cubic Pd3Sc [Pm-3m, cubic], using the lattice parameters of CmPd3 by r2SCAN+SOC -> N(E) within ~0.4 eV of E_F 0.677 states/eV per atom
tetragonal CuFe2ScZr2 [I4mm, tetragonal], +2.4% isotropic strain within the (110) plane by GAM -> N(E) within ~0.4 eV of E_F 0.840 states/eV per atom
monoclinic Sn2MoZrS8 [C2/m, monoclinic], +2.4% axial strain in the [100] direction by GGA-PBEsol -> N(E) within ~0.4 eV of E_F 0.468 states/eV per atom, E(ε) − E(0) 2.420 meV per atom, uniaxial stress (tension positive) 1.585 GPa
orthorhombic Ir7Nb5 [Pmm2, orthorhombic], +3.6% isotropic strain within the (001) plane by r²SCAN -> N(E) within ~0.4 eV of E_F 0.750 states/eV per atom, E(ε) − E(0) 44.61 meV per atom, direction-averaged in-plane stress σ_ip (positive for tension) 7.349 GPa